Si(111), with one CH3 on each top Si atom, recoil ejection of Si(CH3) from the surface, kick along the outward normal to the group Si(CH3) as a whole, which has 3 Si-Si bonds to the surface and whose Si lies 2.30 Å below the highest atom, 1.15 nm² cell at 0 K, one trajectory after a recoil of 8.971 eV by r2SCAN molecular dynamics → net restoring force F acting on the recoiling Si(CH3) at 120.76 fs 0.11 eV/Å, net restoring force F acting on the recoiling Si(CH3) at 152.26 fs 0.03 eV/Å